First-principles data

ZnSnO2 in P21/m
functional: vdW-DF-cx
volume: 15.3 Å³ per atom

SrCaFeBiO6 in F-43m, on the lattice of BaCaFeBiO6
functional: vdW-DF-cx
magnetic moment: 0.29 μB per atom

RbAgAu6S4 in Cm
functional: DFT-PBE
electron effective mass: 0.37 electron masses

Ta5C2N3 in R-3m
functional: PET-OMat-S (machine-learned potential)
remark: without LO-TO splitting
highest zone-center phonon: 677 cm⁻¹

GeO2 in Cc, -1.5% biaxial strain in the (001) plane
functional: HSE06@PBE
calculated band gap: 5.22 eV
lab value: unstrained GeO2 (rutile, P42/mnm): band gap = 4.6 eV

ScYAl2O6 in P4/mmm
functional: DFT-PBE
volume: 9.9 Å³ per atom

TaNbBi2 in Imm2
functional: DFT-PBEsol
volume: 22.3 Å³ per atom

HAlO2, two-dimensional structure
functional: HSEsol
remark: doubtful: the run may have ended in a false, metastable or unconverged electronic or spin state
calculated band gap: 5.81 eV

BaCrSb2 in I4/mmm, -1.5% uniaxial strain along [001]
functional: DFT-PBE
mean transverse strain: 0.603 %

Si5CGe4 in R3m, +2% uniaxial strain along [1-100]
functional: PET-OMAD-S (machine-learned potential)
volume: 19.1 Å³ per atom

TiWO5 in I4mm
functional: DFT-PBEsol
remark: doubtful
electron effective mass: 0.37 electron masses

HfSc in Cmmm
functional: PBE+rVV10L
density of states within about 0.2 eV of the Fermi level: 1.952 states/eV per atom

TiSSe, sheet, on the lattice of SnSSe
functional: rSCAN
remark: doubtful
ionization energy: 6.04 eV

BaSnO2S in P4/mmm
functional: MACE-MPA-0 (machine-learned potential)
remark: without LO-TO splitting
highest zone-center phonon: 365 cm⁻¹

ordered ScIn0.5Ga0.5O3 in P-6m2
functional: DFT-PBEsol
formation energy: -2.61 eV per atom

AgSbTi2O6 in R3, -2.25% biaxial strain in the (0001) plane, other dimensions held
functional: LDA+U
remark: doubtful: it relaxed to a cell whose proportions differ from the given one's by over 8%
calculated smallest direct gap: 2.025 eV